Formula & Method & Remark & Cu_Ru–V_Ru pair migration barrier [eV] \\
\hline
volume diffusion of copper in ruthenium & rev-vdW-DF2 & the same calculation in r2SCAN missed its lab check & 2.07 \\